Simulation summary

V2IrC (R-3m) / PET-OMat-S (machine-learned potential) / minimum optical phonon frequency ω_min at the Γ point (imaginary modes negative) 101.1 cm-1
GeSnSSe (No. 8) / r2SCAN (remark: doubtful: it relaxed to a cell whose proportions differ from the given one's by over 8%) / transverse elastic wave velocity in the polycrystal 1.673 km/s / Debye temperature (elastic) 187.3 K
ordered Ge₁.₅Si₁.₅C (No. 25), at a pressure of 6 GPa / HSE12s (remark: doubtful) / computed direct gap E_g,dir 0.267 eV
Cs2K2OI2 (I4/mmm) / PBEsol (remark: doubtful) / harmonic mean of the directional hole effective masses 2.504 m₀